{"formula": "Ge₂C (110) surface", "sg": "I4₁/amd", "case": "3.7 Å film", "xc": "DFT-r2SCAN", "E_vac − EF [eV]": 4.89}